1. polar Pca2₁ ZrO2 with cation-site fractions of 6.25% Y and 6.25% V, cell and ions relaxed to zero stress, single Zr28Y2V2O64 SQS cell, single-domain state, 1 along the long axis, 3 along P measured from the fluorite phase: r2SCAN (remark: not checked against measurements; the polar phase is strongly distorted) piezoelectric stress constant e31 -1.53 C/m², piezoelectric stress constant e32 -4.26 C/m², piezoelectric stress constant e15 -0.52 C/m², piezoelectric stress constant e24 1.16 C/m²